Computed values

Al5Ga2As2Sb5 (R3m), +1.2% uniaxial strain parallel to [0001]; HSE06; calculated band gap: 0.96 eV
GaVTa (Imma), (100) biaxial strain, ε = -0.5%; optB88-vdW; calculated band gap: 0.00 eV
CuScMg2 (F-43m), in the unit cell of Mg2ScPd; HSE06; calculated band gap: 0.00 eV
Mg5SSe4 (Immm), pressure: 4 GPa; HSE06; calculated band gap: 2.81 eV
ZnBa2O3 (Immm), in the unit cell of Sr2ZnO3; HSE06; calculated band gap: 1.71 eV
InCu2Pt (I-4m2); AM05; calculated band gap: 0.00 eV
YAl2Sr (Fm-3m); HSE06; calculated band gap: 0.00 eV
YNbSi (P4/nmm); HISS; calculated band gap: 0.00 eV